* MgV$_2$Te$_4$ in C2/m: PBEsol arithmetic mean of the Voigt and Reuss shear moduli 28.73 GPa, E$_{Hill}$ 72.68 GPa, largest on-site spin moment 1.986 μB, isotropic Poisson ratio (VRH) 0.265, polycrystalline P-wave velocity 3.825 km s⁻¹, isotropic aggregate V$_S$ 2.163 km s⁻¹
* CsLi$_2$As in R$\bar{3}$m: LDA (VWN) calculated E$_g$ (direct) 0.358 eV
* CaCN2 in P63/mmc: HLE17 calculated E$_g$ (direct) 4.766 eV
* AuGeAs in P3m1: PET-OMat-S (machine-learned potential) (remark: doubtful: it relaxed to a cell whose proportions differ from the given one's by over 8%) heat of formation 0.10 eV/atom
* MgPb$_3$O$_4$ in P$\bar{4}$3m: HSE06 (remark: doubtful: the cell is unstable against strain in DFT) single-crystal elastic constant C11 91.98 GPa, single-crystal elastic constant C12 72.07 GPa, single-crystal elastic constant C44 -72.22 GPa
* Ca$_4$GeP in P4/mmm: MN15-L near-Fermi-level density of states (DOS, window half-width ≈ 0.4 eV) 0.396 states/eV per atom
* Na$_3$TiCo$_2$O$_6$ in C2/m: r²SCAN net spin moment 0.58 μB/atom
* ZnIn$_4$N$_4$S in R3m, (0001)-plane biaxial strain: -2%: r2SCAN+SOC ΔE vs. the undeformed cell 10.76 meV/atom, ⟨σ$_∥$⟩ (tension positive) -5.407 GPa
* InAl4Sb5 in I-4: LDA mean atomic volume 29.7 Å³/atom
* LaNiGe$_3$ in I4mm: optB88-vdW mean atomic volume 19.9 Å³/atom
* Ti$_2$MoGe$_2$ in C2/m: PET-MAD-S 1.6 (machine-learned potential) heat of formation -0.25 eV/atom
* cubic BaNbO$_3$: rSCAN near-Fermi-level density of states (DOS, window half-width ≈ 0.4 eV) 0.254 states/eV per atom
* CrVCoSi in F$\bar{4}$3m: r²SCAN mean atomic volume 11.2 Å³/atom
* HfSn$_3$S$_7$Se in R3m: HSE06 calculated E$_g$ (direct) 1.580 eV
* Cu2MgSiS2Te2 in Fmm2: PBEsol m$_e$* 0.23 mₑ
* MoI6 in R-3, at 8 GPa: r2SCAN+rVV10 lowest optical phonon frequency at Γ (imaginary shown as negative) 62.14 cm-1